Simulation summary

Formula & Symmetry & System & measured & Functional & Remark & Result \\
\hline
Sc2TiSnN & P4/mmm & V substituting for Sc, 1 in 12 & - & PBEsol & - & density of states within about 0.4 eV of the Fermi energy 0.828 states/eV per atom; net spin magnetic moment per cell 0.022 Bohr magnetons; maximum site-projected spin moment 0.952 Bohr magnetons \\
SnZrS$_{3}$Se & Cm, no. 8 & Br substitutional on S (BrS) (site 4 of 6), 8.33% Br doping & - & HSE06+D3(BJ) & - & density of states within about 0.4 eV of the Fermi energy 0.099 states/eV per atom \\
dihafnium selenide (Hf$_{2}$Se) & P6$_{3}$/mmc, no. 194 & (10$\bar{1}$0) surface, 11.8 Å thick film & - & optB88-vdW & doubtful: it includes the strain energy of another functional's geometry & surface formation energy 2.2 J m-2 \\
(11$\bar{2}$0) ScRbTe$_{2}$ surface & P6$_{3}$/mmc, no. 194 & 6.4 Å thick film & - & r²SCAN+D3(BJ) & - & surface formation energy 0.5 J m-2 \\
Zn$_{2}$Cd$_{3}$Te$_{4}$Se & Cm, no. 8 & - & - & PET-MAD-S 1.6 (machine-learned potential) & - & compression modulus 43 GPa \\
ZrCo$_{2}$Ge$_{2}$ & I4/mmm, no. 139 & - & - & PBEsol & - & compression modulus 179 GPa \\
AgLuFr$_{2}$Br$_{6}$ & I4/mmm, no. 139 & I substitutional on Br (IBr), 1 of 18 replaced & - & DD-r²SCANH & - & calculated largest energy gap near the Fermi level 5.550 eV; calculated E$_{LUMO}$ − E$_{HOMO}$ 5.550 eV \\
Sc8Ta & I4/mmm & - & - & PET-MAD-S 1.6 (machine-learned potential) & - & Voigt–Reuss–Hill shear modulus 18.55 GPa; polycrystalline Young's modulus (Hill) 49.36 GPa; single-crystal elastic constant C11 83.47 GPa; single-crystal elastic constant C12 16.93 GPa; single-crystal elastic constant C13 44.78 GPa; single-crystal elastic constant C33 56.71 GPa \\
PdMoTi$_{2}$ & P4/mmm, no. 123 & Hf substitutional on Mo (HfMo), 1 of 8 replaced & - & HSE06 & - & density of states within about 0.4 eV of the Fermi energy 0.503 states/eV per atom \\
Ga$_{2}$ZnSe$_{2}$S$_{2}$ & Pm, no. 6 & - & - & LDA & - & calculated band-gap energy 0.0 eV \\
TaZrHf$_{2}$S$_{8}$ & C2/m, no. 12 & freestanding sheet, 1 monolayer & - & rVV10 & - & work function 5.4 eV \\
AuHf$_{2}$N & P6$_{3}$/mmc, no. 194 & In substitutional on Au (InAu), 1 of 8 replaced & - & PET-OMAD-S (machine-learned potential) & - & substitution energy E$_{sub}$ 0.4 eV \\
Co2Pt3Ni & P-3m1 & (0001) surface, 6.4 Å film & - & r2SCAN & doubtful & density of states within about 0.2 eV of the Fermi energy 0.872 states/eV per atom; degree of spin polarisation around E$_{F}$ -66.56 % \\
cadmium sulfide (CdS) & R3m, no. 160 & (11$\bar{2}$0) surface, 4.1 Å thick film & CdS (P63mc): electron affinity = 4.5 eV (approximate value) & TASK & - & EA 2.7 eV \\
Tl4InBr5 & I4/m & - & - & HSE06 & - & calculated band-gap energy 2.6 eV \\
AgNiPd$_{6}$ & P4/mmm, no. 123 & neutral Ni antisite on the Pd site (NiPd) (next to 2 Ag, 2 Ni and 8 Pd), simulation box of 32 atoms & - & HSE06 & doubtful: the cells may be in different spin or electronic states, so their differences needn't come from the stated change & density of states within about 0.4 eV of the Fermi energy 0.419 states/eV per atom; degree of spin polarisation around E$_{F}$ -41.23 %; net spin magnetic moment per cell 13.21 Bohr magnetons; maximum site-projected spin moment 1.532 Bohr magnetons \\
(110) InPdPtCa surface & F$\bar{4}$3m, no. 216 & 4.7 Å thick film & - & r2SCAN & - & surface formation energy 0.6 J m-2 \\
(110) RuTa$_{2}$ surface & P4/mmm, no. 123 & 9.0 Å thick film & - & PBEsol & - & surface formation energy 2.6 J m-2 \\
(010) Rb$_{2}$Se$_{5}$ surface & C2/m, no. 12 & 17.0 Å thick film & - & WC & - & EA 3.8 eV \\
BiNbTi$_{6}$ & Amm2, no. 38 & neutral Ti vacancy (VTi) (site 3 of 4), 32 atoms per supercell, pure elements as reference & - & LDA & doubtful: it includes the strain energy of another functional's geometry & E$_{f}$ 2.2 eV \\
Al$_{2}$FeMn & - & thin (110)-oriented layer, ≈8 Å thick, Fe → Ru substitution at the outermost Fe sites & - & BEEF-vdW & - & density of states within about 0.2 eV of the Fermi energy 0.671 states/eV per atom; degree of spin polarisation around E$_{F}$ -37.12 %; maximum site-projected spin moment 2.971 Bohr magnetons \\
Mn$_{3}$NbTi$_{2}$ & P4/mmm, no. 123 & vanadium substitutional on Ti, 1 of 8 replaced & - & r2SCAN & doubtful & density of states within about 0.4 eV of the Fermi energy 0.661 states/eV per atom; degree of spin polarisation around E$_{F}$ -48.77 %; net spin magnetic moment per cell 7.028 Bohr magnetons; maximum site-projected spin moment 2.796 Bohr magnetons \\
TcNiBr$_{6}$ & P$\bar{3}$1m, no. 162 & neutral Br self-interstitial (Br$_{\mathrm{i}}$), simulation box of 24 atoms & - & PBEsol+SOC & doubtful: the moment doesn't fit the electron count, so bands are partly filled on this k-mesh & net spin magnetic moment per cell 5.649 Bohr magnetons; maximum site-projected spin moment 1.083 Bohr magnetons; maximum on-site orbital magnetic moment (absolute value) 0.086 Bohr magnetons \\
SiSn & P-3m1 & - & - & HSE06 & - & calculated band-gap energy 0.9 eV \\
VNbO$_{5}$ & P2$_{1}$/m, no. 11 & - & - & N12 & - & directional harmonic mean hole mass ⟨1/m$_{h}$*⟩⁻¹ 2.288 m_e \\
(100) GaZnNb surface & P4/nmm, no. 129 & 7.3 Å thick film & - & r2SCAN & - & density of states within about 0.2 eV of the Fermi energy 0.559 states/eV per atom \\
(10$\bar{1}$1) NiHfSi surface & R$\bar{3}$m, no. 166 & 10.5 Å thick film & - & r2SCAN & - & calculated band-gap energy 0.0 eV \\
In$_{2}$Ti$_{4}$C & I4$_{1}$/amd, no. 141 & - & - & HSEsol & - & density of states within about 0.4 eV of the Fermi energy 0.560 states/eV per atom \\
Cd$_{2}$Mg$_{2}$Se$_{3}$Te & Cm, no. 8 & neutral Cd antisite on the Mg site (CdMg) (site 1 of 2), simulation box of 32 atoms & - & HSE06 & - & mean outward NN displacement Δr around the defect 0.062 Å; maximum host-atom displacement 0.070 Å \\
CoNi2 & C2/c & (110) surface, 10.6 Å film & - & HSE06 & - & calculated band-gap energy 0.0 eV \\
RuTi$_{2}$B$_{2}$ & P4/mbm, no. 127 & neutral Ru antisite on the Ti site (RuTi), 30 atoms per supercell, pure elements as reference & - & MS0 & doubtful: it includes the strain energy of another functional's geometry & E$_{f}$ 2.5 eV \\
Ag$_{2}$Ni$_{3}$Co$_{5}$ & P3m1, no. 156 & Cd substitutional on Ag (CdAg) (next to 6 Ag, 3 Co and 3 Ni), 12.5% Cd doping & - & PBEsol & - & density of states within about 0.4 eV of the Fermi energy 1.003 states/eV per atom; degree of spin polarisation around E$_{F}$ -63.92 %; net spin magnetic moment per cell 41.22 Bohr magnetons; maximum site-projected spin moment 1.748 Bohr magnetons \\